{"formula": "TiSi₂O₆", "sg": "C2, No. 5", "xc": "SevenNet-0 (machine-learned potential)", "atomic volume [Å^3/atom]": 16}
{"formula": "rock-salt BaS", "sg": "Fm-3m", "case": "+1% biaxial strain in the (001) plane", "xc": "HSE06@PBE", "calculated lowest direct band-gap energy E_dir [eV]": 3.192, "experiment": "unstrained BaS (NaCl type, Fm-3m): smallest direct gap = 3.94 eV (single crystal, 2 K, direct gap at X point)"}